First-principles data

We ran HSE on Ga₇P₄Sb₃ (Cm) (Cm-ordered, unlike-pair fraction 57%) (remark: doubtful: it includes the strain energy of another functional's geometry) and found that its E_rel (reference: Cm ordering, 52% unlike pairs) is -7.390 meV/atom.